compound & symmetry & method & result \\
\hline
intermetallic Hf$_3$TiPt$_4$ & Pm, monoclinic & r2SCAN & reflectance (450 nm) 44 %; reflectance (550 nm) 50 %; reflectance (633 nm) 51 %; reflectance (650 nm) 51 % \\
BeCaHP & P3m1, trigonal & r2SCAN & energy above hull 0.0 meV/atom; cohesive energy 3.79 eV/atom; density 2.48 g/cm³ \\
hafnium tantalum carbide (HfTa$_5$C$_4$) & C2/m, monoclinic & r2SCAN & formation energy -0.7 eV/atom \\
C$_{20}$H$_{24}$N$_2$O$_{14}$Rb$_2$ & P$\bar{1}$, triclinic & r²SCAN+rVV10 & hole density of states mass 2.0 m_e; effective density of valence states at 300 K 7.3e+19 per cm³; distance to the next valence band 0.21 eV \\
intermetallic V$_4$Ga$_3$Al & Pm, monoclinic & r2SCAN & mean Bader basin volume (V) 12.7 Å³; mean Bader basin volume (Ga) 17.3 Å³; mean Bader basin volume (Al) 13.1 Å³ \\
Cl$_2$I$_4$In$_2$Pa & C2/m, monoclinic & r²SCAN+rVV10 & volume 38 Å³/atom \\
intermetallic Mg$_2$PdSn & P6$_3$/mmc, hexagonal & r2SCAN & mean Bader basin volume (Mg) 7.1 Å³; mean Bader basin volume (Pd) 34.5 Å³; mean Bader basin volume (Sn) 30.0 Å³ \\
C$_9$H$_{24}$Ga$_2$N$_2$ & P2/c, monoclinic & r²SCAN+rVV10 & bulk over shear modulus 1.64; longitudinal sound speed 3.37 km/s; transverse sound speed 1.95 km/s; mean sound speed 2.17 km/s; Debye temperature 317 K; minimum lattice thermal conductivity 0.98 W/(m K) \\
Br$_8$Ge$_3$K$_2$ & C2/m, monoclinic & r²SCAN+rVV10 shifted to the HSE06 gap & onset of direct absorption at 1 per μm 3.76 eV; theoretical onset above band gap 0.37 eV; onset of direct absorption at 10 per μm 3.94 eV; direct absorption at 589 nm 0.00 per μm; efficiency of an ideal solar cell 0.5 μm thick by direct absorption 0.5 % \\
NNiSiY & P4/nmm, tetragonal & r2SCAN & mean Bader basin volume (Y) 13.6 Å³; mean Bader basin volume (Ni) 13.5 Å³; mean Bader basin volume (Si) 11.2 Å³; mean Bader basin volume (N) 15.8 Å³ \\
barium silver indium antimonide (Ba$_2$Ag$_3$InSb$_4$) & P$\bar{4}$m2, tetragonal & r²SCAN+rVV10 & field gradient Vzz (Ba) 1.46 ×10²¹ V/m²; field gradient's asymmetry (Ba) 0.55; quadrupole coupling size (Ba) 8.31 MHz; highest NQR line (Ba) 4.35 MHz; field gradient Vzz (In) -7.13 ×10²¹ V/m²; field gradient's asymmetry (In) 0.00 \\
intermetallic Mg$_3$AuSn & Pmma, orthorhombic & r2SCAN & unscreened plasma energy of free electrons 6.88 eV; least unscreened plasma energy over polarisations 5.17 eV; lowest plasmon 11.01 eV; plasmonic quality −ε1/ε2 at 633 nm 0.44; sunlight absorbed by an opaque piece 24 %; daylight through a 10 nm film 15 % \\